Task: estimate the r²SCAN+rVV10//rev-vdW-DF2 result for decomposition of adsorbed RuH(PF₃) to adsorbed RuH and adsorbed PF₃ on the Ru(0001) surface (remark: the same calculation in rev-vdW-DF2 missed its lab check; a bond is so stretched that an adsorbate may be little more than its pieces; a ligand is bound by another atom than usual; the barrier may be far too high, as the path may not begin at the reactant's lowest pose; the path may not begin at the reactant's pose; the saddle is mainly another motion than the bond's breaking).
Answer: ETS − EIS, with the adsorbed reactant as initial state 0.58 eV

Task: estimate the harmonic transition-state theory on r²SCAN+rVV10//rev-vdW-DF2 result for the reaction SiClI2* → SiClI* + I* on Si-terminated PtSi(011) (axes b < a < c) (remark: the same calculation in rev-vdW-DF2 missed its lab check on barriers; further bonds break past the saddle).
Answer: 300 °C reverse rate constant per site at unit coverages, log10(k/s⁻¹) 10.8

Q: What does DFT (LDA) give for wurtzite AlN with Lu on 16.7% of the cation sites ((0001) film at -1% biaxial strain, one quasi-random Al40Lu8N48 cell, lowest unconstrained path found for polarization reversal in 48 formula units) (remark: not checked against measurements)?
A: The transition-state energy for polarization switching, relative to the initial polar state is 78.6 meV per formula unit.

Task: estimate the r²SCAN+rVV10 result for initially adsorbate-free monoclinic HfO₂(001) (restructured, HBr uptake of 2.8 molecules nm⁻²) (1.05 nm² cell).
Answer: mean atoms-in-molecules (AIM) charge by Bader partitioning for added H with O coordination number 1 0.62 e and r(H-O), average bond length for added H atoms bonded to 1 O 0.979 Å

Q: What does transition-state theory on rev-vdW-DF2//r²SCAN+rVV10 give for the reaction O-H* + Ru(EtCp)2 → O-Ru(EtCp)* + EtCpH (Ru(EtCp)2 = bis(ethylcyclopentadienyl)ruthenium) at a full inhibitor layer of acetic acid (bound by AcOH + OH* → C2H3O2* + H2O; 3.4 per nm²) on amorphous WO3 with 4.1 OH per nm² (a model of tungsten's native oxide) (1.46 nm² cell, gas at 10 Pa) (remark: not checked against measurements; from a constrained structure, not a true saddle; one patch of a glass that a learned potential made; with estimated vibrations)?
A: The lg(r_net / s⁻¹) per site, competing pathways excluded, T = 150 °C is -28.1, the lg(r_net / s⁻¹) per site, competing pathways excluded, T = 250 °C is -22.9 and the lg(r_net / s⁻¹) per site, competing pathways excluded, T = 350 °C is -19.4.

Q: What does HISS give for H interstitial in an amorphous In-Zn mixed oxide (In:Zn = 1:1 by moles of metal) (162-atom sample no. 1, Fermi level at the conduction band minimum, against ½H2) (remark: a learned potential made the glass; not checked against measurements)?
A: The formation energy E^f[X^q] of the lowest-energy site, q = +1 is -0.94 eV and the energy of formation at the most favourable site (charge -1, only the hydride included at -1) is 0.64 eV.

Task: estimate the rev-vdW-DF2 on r²SCAN+rVV10 geometries result for the reaction Si-O + H2O → Si-OH + H-O of one molecule with one Si-O bond in methyl-terminated OSG (SiCOH) with Me/Si ≈ 0.33 (Si₃₀C₁₀O₅₅H₃₀ cell) (at one 1.62 Å bond picked as typical, with the attacked Si bonded to 4 O, and the leaving O to 2 Si at an angle of 132° to the bond) (remark: barely checked against measurements; the glass is a bond-switching model; probably about 0.2 eV too low, to judge by coupled cluster on molecules).
Answer: ΔE‡ (relative to the separated gas molecule and glass) 1.46 eV and reaction barrier measured from the molecule's most stable state beside the bond 1.88 eV

Task: estimate the rev-vdW-DF2 with HSE06 band edges result for bismuth at the phosphorus position in indium phosphide (with the pure elements as reservoirs) (remark: not checked against measurements).
Answer: defect formation energy E^f for a mid-gap Fermi level 1.28 eV and favoured charge state with the Fermi energy at the middle of the band gap 0.00 e

Q: What does ωB97M-V/SMD//B3LYP-D4 with no outer waters give for the aqueous [Hf(C₄H₃O₆)(OH)(H₂O)₃] complex (capped octahedral, singlet, ligand bound by 1 alcohol O and 2 carboxyl O, protonated at alcohol O; ligand, in any protonation state: L-tartrate)?
A: The IAO charge on Hf is 1.75 e, the intrinsic atomic orbital charge on the L-tartrate ligand is -1.91 e, the mean IAO partial charge on the H₂O ligands is 0.21 e, the IAO fragment charge of the hydroxido ligand is -0.48 e and the highest IAO charge on any H atom is 0.448 e.

Task: estimate the r²SCAN+rVV10 result for Y-doped tetragonal (P42/nmc) ZrO₂ with Y on 6.25% of cation sites and compensating vacancies on 1.56% of O sites (clamped to the polar phase's (111) plane at -2% biaxial strain, in its own lowest orientation, one quasi-random Zr30Y2O63 cell).
Answer: CN_eff(Y) 7.7, mean bond length around Y 2.308 Å, CN_eff(Zr) 6.7, mean bond length around Zr 2.150 Å, CN_eff(O) 3.4 and mean bond length around O 2.158 Å

Q: What does RPBE on rescaled r²SCAN geometries give for a free-standing 0.38 nm thick (100) film of Rh (Fm-3m) (2 atomic layers, 300 K, current along [011]) (remark: not checked against measurements; functionals differ widely on its moments)?
A: The ballistic conductance per width G/W at -0.2 eV relative to the Fermi level is 11.9 G₀/nm, the ballistic conductance per width G/W at -0.1 eV relative to the Fermi level is 11.4 G₀/nm, the ballistic conductance per width G/W at +0.1 eV relative to the Fermi level is 10.1 G₀/nm and the ballistic conductance per width G/W at +0.2 eV relative to the Fermi level is 9.64 G₀/nm.

Q: What does LAK on r²SCAN geometries give for a Zn atom (bonded to 4 O; 3.92 Å from the defect) at interstitial H (charge +1; as a hydroxyl; nearest metals Ga at 2.4 Å, Zn at 2.5 Å, Zn at 2.6 Å, Ga at 2.8 Å and Zn at 3.1 Å) in a-Ga-Zn-O (cation ratio Ga:Zn = 1:2) (remark: such values missed their lab check; a learned potential made the glass)?
A: The ⁶⁷Zn NMR quadrupolar coupling parameter C_Q is 19.8 MHz.

Task: estimate the transition-state theory on HSE06-D3(BJ)//r²SCAN+rVV10 result for MoCl5 adsorbed on a full inhibitor layer of butylphosphonic acid (bound by BuPO3H2 + H* → PC4H10O3* + H2; 5.1 per nm²) on Si(100)-(2×1), with one H on each dimer atom (1.18 nm² cell) (remark: not checked against measurements; its electronic state is in doubt; with estimated vibrations).
Answer: Arrhenius Ea for molecular desorption at 400 °C 0.54 eV, common logarithm of k_des in s⁻¹ for the molecularly adsorbed species leaving intact at 250 °C 11.3, common logarithm of k_des in s⁻¹ for the molecularly adsorbed species leaving intact at 400 °C 12.5 and common logarithm of k_des in s⁻¹ for the molecularly adsorbed species leaving intact at 550 °C 13.2

Task: estimate the HSE06 on r²SCAN geometries result for a Ga atom (bonded to 5 O; to 4 O without the defect; 3.66 Å from the defect) at interstitial H (charge -1; as H on metal; nearest metals Ga at 1.6 Å, Zn at 1.7 Å, Ga at 2.5 Å, Ga at 3.0 Å and In at 3.0 Å) in a-InGaZnO (In:Ga:Zn = 2:3:1) (remark: such values missed their lab check; a learned potential made the glass; usually not the lowest form at this charge; includes a lasting rearrangement of the glass).
Answer: C_Q(⁷¹Ga) 28.0 MHz

Task: estimate the HSE06 on r²SCAN geometries result for an In atom (neighbours O at 2.08, 2.10, 2.12, 2.13 and 2.14 Å; nearest metal In at 3.23 Å; 4.66 Å from the defect) at an O vacancy (charge +1; the missing O was bonded to 2 In, 1 Ga and 1 Zn; nearest metals Ga at 1.8 Å, Zn at 2.3 Å, In at 2.4 Å, In at 3.1 Å and Ga at 3.7 Å) in low-density amorphous InGaZnO₄ (5.24 g/cm³) (remark: a learned potential made the glass; this form is never the stable one in HSE06).
Answer: spin-up minus spin-down s-electron count in the atomic PAW sphere 0.005 electrons, α minus β p-electron population in the atom's PAW sphere 0.002 electrons and spin-up minus spin-down d occupation in the atom's PAW sphere 0.001 electrons

Task: estimate the LAK on r²SCAN geometries result for a Zn atom (bonded to 4 O; 1.92 Å from the defect) at an O vacancy (charge +2; the missing O was bonded to 1 In and 3 Zn; nearest metals Zn at 1.9 Å, Zn at 2.1 Å, In at 2.2 Å, Zn at 2.5 Å and Zn at 3.6 Å) in a-InGaZnO (In:Ga:Zn = 1:1:4) (remark: such values missed their lab check; a learned potential made the glass).
Answer: ⁶⁷Zn NMR quadrupolar coupling parameter C_Q 24.6 MHz

Task: estimate the HISS result for a Si dangling bond (backed by three O) with added NH2 near the interface of SiO2 on the polar faces of 4H-SiC (4.6 Å into the amorphous SiO2 from interface 1, the Si face, (0001), of 4H-SiC against SiO2) (remark: one site in one model; shallow levels aren't counted; a lower structure may be missing).
Answer: energetically favoured defect charge q throughout the energy gap of 4H-SiC 0.00 e

Q: What does RPBE//r²SCAN+rVV10 give for the reaction Zr(HCOO)4* + 4 H* (on O) → Zr vacancy holding 4 H + Zr(HCOO)4(g) at a top Zr atom (originally bonded to 6 O) on clean m-ZrO₂(-111) (1.33 nm² cell) (remark: not checked against measurements; a state may be metastable)?
A: The ΔE_des of the etch product is 1.81 eV.

Q: What does r²SCAN ΔSCF on r²SCAN+rVV10 geometries give for a C atom (bonded to H and 2 C; one of 3 alike) of gaseous tris(acetylacetonato)iridium (Ir(acac)3) (isolated molecule) (remark: its lab check passed, but lacked some of these elements)?
A: The EB(C 1s) (E_vac = 0, calibrated to one experimental line) is 289.22 eV, the shift in C 1s core ionisation energy relative to carbon attached to 4 H in CH₄ gas is -1.62 eV, the initial-state C 1s chemical shift referenced to C bonded to 4 H atoms in the free CH₄ molecule is 0.11 eV and the C 1s core-level shift minus its initial-state part, relative to C bonded to 4 H in gas-phase CH₄ is -1.73 eV.

Task: estimate the r²SCAN+SOC result for hexagonal Ba₃Al₅ (P6₃/mmc) (r2SCAN structure).
Answer: mean Fermi velocity vF 4.30 ×10⁵ m/s

Q: What does r²SCAN+rVV10 give for the etch step HCl(g) → Cl (on 3 Cu) + H (on 3 Cu) (HCl breaking its H-Cl bond) on bare Cu(111) (0.88 nm² cell)?
A: The QTAIM charge of the reacting Cl atom in the transition state is -0.42 e and the QTAIM charge of the reacting H atom in the transition state is 0.10 e.

Q: What does PBE0-D3(BJ) give for the gas-phase reaction [CH3][N]1[SiH]2[N]([CH3])[C]12[CH3] → [CH3][N]1[SiH]2[N][C]12[CH3] + CH3?
A: The reaction enthalpy at 298 K is 273.2 kJ/mol and the ΔS at 298 K and 1 bar is 154 J/(mol K).

Q: What does DFT (r2SCAN) give for Sc substituting for Al at the coincidence interface of Al3Sc(111) with O-terminated α-quartz SiO2(0001) (substituting on the most compressed Al site, one antisite atom per 0.87 nm², matched at 3:4 surface cells, rotated by 30°, SiO2 strained by 1.7% and 1.7%) (remark: not checked against measurements; an idealized interface, with no sites tried inside the SiO2; the partner has distorted; a lower structure may exist)?
A: The solute binding energy relative to a substitutional site in bulk Al₃Sc, negative if bound is -1.90 eV.

Task: estimate the DFT (r2SCAN) result for an O vacancy near the interface of amorphous HfO2 on amorphous In3GaZn2O8 (1.4 Å into the amorphous HfO2 from interface 2, total charge 0, reaction: the O vacancy + H2 → 2 H on its cations) (remark: one path at one site in one model; the H2 is bound to the site; not checked against measurements).
Answer: apparent reaction barrier measured from the isolated neutral site and gaseous H₂ 1.05 eV and relative energy of the final state (zero: separated neutral site and H₂ gas molecule) -0.20 eV